{"compound": "PtIrScZn", "space_group": "#216", "method": "PET-MAD-S 1.6 (machine-learned potential)", "remark": "without LO-TO splitting", "highest optical phonon frequency at Γ [cm⁻¹]": 269}
{"compound": "KH2I", "space_group": "#11", "method": "SCAN+rVV10", "formation energy from the elements [eV/atom]": -0.89}
{"compound": "Cd2PbRb2Te4", "space_group": "#12", "method": "HISS", "frequency of the lowest Γ-point optical mode (negative values denote imaginary frequencies) [cm⁻¹]": 30.52}
{"compound": "SrCsCO3F", "space_group": "#187", "system": "(11-20) in-plane biaxial strain of +0.75%", "method": "r²SCAN", "a-axis lattice constant [angstrom]": 5.387, "cell parameter along the c axis [angstrom]": 4.981, "theoretical density [g/cc]": 3.999, "mean nearest-neighbour (NN) spacing [angstrom]": 1.887, "shortest bond length from C to its first coordination sphere [angstrom]": 1.288, "d_max from C to its first coordination shell [angstrom]": 1.290}
{"compound": "YInSc2Al2N6", "space_group": "Cm", "system": "+3% shear strain between [001] and [010]", "method": "PBEsol", "frequency of the lowest Γ-point optical mode (negative values denote imaginary frequencies) [cm⁻¹]": 130.7, "average ε∞": 8.578, "isotropically averaged refractive index n(λ → ∞)": 2.929}
{"compound": "GaAgSeTe", "space_group": "#9", "system": "3 GPa", "method": "HSE06", "remark": "without LO-TO splitting", "highest optical phonon frequency at Γ [cm⁻¹]": 253}
{"compound": "Ge2N2O", "space_group": "Cmc21", "system": "-2% uniaxial strain along [010]", "method": "BEEF-vdW", "ΔE vs. the undeformed cell [meV per atom]": 2.598, "longitudinal stress in uniaxial tension (+) or compression (−) [GPa]": -2.637}
{"compound": "SnCa2GeTe4", "space_group": "#10", "method": "PBEsol", "remark": "doubtful", "average ε∞": 13.22, "isotropically averaged refractive index n(λ → ∞)": 3.636}